Calculated properties

Task: estimate the PBE0-D3(BJ)//ωB97X-D3(BJ) result for the exit-channel complex of the gas-phase Al(CH$_{3}$)$_{3}$ + Si(OH)(OSiH$_{3}$)$_{3}$ → Al(CH$_{3}$)$_{2}$(OH) + Si(CH$_{3}$)(OSiH$_{3}$)$_{3}$ reaction (singlet; second reactant: a molecular model of a lone silanol; surface modeled: silica) (remark: not checked against measurements).
Answer: enthalpy at 298 K with respect to the infinitely separated reactants -125.4 kJ mol⁻¹

Task: estimate the LAK on r2SCAN geometries result for an In atom (bonded to 5 O; 3.57 Å from the defect) at an O vacancy holding one H (charge +1; as H on metal; the missing O was bonded to 2 In, 1 Ga and 1 Zn; nearest metals Zn at 2.0 Å, In at 2.1 Å, Ga at 2.3 Å, In at 2.5 Å and Zn at 3.2 Å) in amorphous mixed oxide of indium, gallium and zinc in the atomic proportions 3:1:2 (remark: such values missed their lab check, which had only other elements; a learned potential made the glass).
Answer: ¹¹⁵In quadrupole coupling C_Q (eQV_zz/h) -233 MHz

Q: What does r2SCAN give for ferroelectric Pca21-phase HfO$_{2}$ with uncompensated V_O (6.25% of O sites) (polar–spacer layer exchange pathway, uniform ferroelectric switching in a Hf$_{32}$O$_{60}$ supercell at zero stress) (remark: the same calculation in r2SCAN+rVV10 missed its lab check; real films switch at far lower fields)?
A: The intrinsic E$_{c}$ from the steepest slope of the path (forward) is 18.1 MV/cm and the intrinsic coercive field from max. dE/dP along the path, backward switching is 11.8 MV/cm.

Q: What does CCSD(T)//ωB97X-D3(BJ) give for the gas-phase dissociative ionization e⁻ + tBuBr → CH3CBr(CH2)CH3 + H⁺ + 2 e⁻ (parent molecule: tert-butyl bromide)?
A: The 0 K thermochemical threshold energy is 17.84 eV.

Task: estimate the LDA result for layered hexagonal (held flat) GaN with In on 33.3% of the cation sites (clamped to the wurtzite phase's (0001) plane at +3% biaxial strain, one quasi-random Ga32In16N48 cell) (remark: the same calculation in HSE06 missed its lab check).
Answer: calculated band-gap energy (counting any defect levels) 1.09 eV

Task: estimate the ωB97M-V//ωB97X-D3(BJ) result for the gas-phase conversion of Zn(CH$_{3}$)$_{2}$ to Zn(SiH$_{3}$)(CH$_{3}$) via silylation by Si$_{2}$H$_{6}$ with release of SiH$_{3}$CH$_{3}$.
Answer: Eckart-barrier tunneling enhancement factor at the highest saddle point at 100 °C 1, Eckart-barrier tunneling enhancement factor at the highest saddle point at 200 °C 1, Eckart-barrier tunneling enhancement factor at the highest saddle point at 300 °C 1 and Eckart-barrier tunneling enhancement factor at the highest saddle point at 400 °C 1

Task: estimate the HSE06 result for interstitial Ti in diamond cubic Si in Fd-3m (charge +2, spin 1, about C3v symmetry, nucleus: Si with 4 Si at 2.36 to 2.47 Å and 1 Ti at 2.74 Å, 2.74 Å from the atom with the most spin, mean of 3 alike) (remark: the isotropic part lacks core polarization).
Answer: ²⁹Si a$_{iso}$ 5.09 MHz and A$_{dip}$(²⁹Si) (A∥ = A$_{iso}$ + 2A_dip) -1.46 MHz

Task: estimate the HSE06 + Boltzmann transport with a constant mean free path result for SrRu2P2 in I4/mmm (r2SCAN structure) (remark: the same calculation in r2SCAN missed its lab check).
Answer: ordinary R$_{H}$ (B ∥ a, B → 0, 295 K) 4.76 ×10⁻¹⁰ m³/C, 295 K low-field ordinary Hall coefficient (B along c, electrons negative, holes positive) -6.85 ×10⁻¹⁰ m³/C and ordinary R$_{H}$ at 295 K (low-field limit, directional average, negative if electron-like) 0.890 ×10⁻¹⁰ m³/C